Simulation summary

According to r2SCAN+U, SrCoIrO6 (space group P312) has an electrons per atom (filled shells, Co 3d) of 7.1, a band centre from the Fermi level (filled shells, Co 3d) of -2.74 eV, an electrons per atom (filled shells, Ir 5d) of 5.9, a band centre from the Fermi level (filled shells, Ir 5d) of -5.57 eV, an electrons per atom (filled shells, O 2p) of 4.9 and a band centre from the Fermi level (filled shells, O 2p) of -3.47 eV.
At the DFT (r2SCAN) level, MgTaTeO6 (space group P-31c) shows a spin polarisation of current of -59 %.
At the DFT (r2SCAN) level, cubic NpP2O7 shows a sizes of spin moments (with spin-orbit coupling, Np) of 2.47 μB and a net spin moment (with spin-orbit coupling) of 2.87 μB per formula unit.
According to r2SCAN+rVV10, C13H7Cl2FO2 (space group P21) has an electrons per atom (filled shells, C 2p) of 2.7, a band centre from the valence band top (filled shells, C 2p) of -5.00 eV, an electrons per atom (filled shells, H 1s) of 0.7, a band centre from the valence band top (filled shells, H 1s) of -5.84 eV, an electrons per atom (filled shells, O 2p) of 4.4 and a band centre from the valence band top (filled shells, O 2p) of -4.19 eV.
At the r2SCAN+rVV10 level, Ba6Sn2NS (space group Fm-3m) shows a reflectance (450 nm) of 41 %, a reflectance (550 nm) of 36 %, a reflectance (633 nm) of 33 % and a reflectance (650 nm) of 33 %.
At the DFT (r2SCAN) level, CaPdCuGe2 (space group I-4m2) shows an interband ε2 (3 eV) of 12 and an interband ε2 (5 eV) of 6.6.
According to DFT (r2SCAN), Ni5GeSb (space group P4/mmm) has a nearest neighbours (Ni–Ge) of 2.47 Å, a nearest neighbours (Ni–Ni) of 2.47 Å and a nearest neighbours (Ni–Sb) of 2.54 Å.
According to DFT (r2SCAN), WRhPd (space group Cmcm) has a wavelength (dip in reflectance) of 470 nm and a reflectance (dip in reflectance) of 57 %.